At the HSE06@PBE level, KNbO3 (Amm2) (started as Amm2) shows a calculated band gap of 4.02 eV.
According to revPBE, B₂CS (R3m, No. 160) has a calculated band gap of 0.96 eV.
At the rev-vdW-DF2 level, CsScBr₂Cl (P4/mmm, No. 123) (+1.5% biaxial strain in the (110) plane) shows a calculated band gap of 0.00 eV.
According to PBE+D4, Ga₅Al₃N₈ (Cm, No. 8) (-0.75% uniaxial strain along [001]) has a calculated band gap of 2.78 eV.